orthorhombic YFe₂Al₁₀ (Cmcm) by PBEsol => magnetic moment 0.00 μB/atom
monoclinic InSbBr₆ (C2) by vdW-DF-cx => magnetic moment 0.00 μB/atom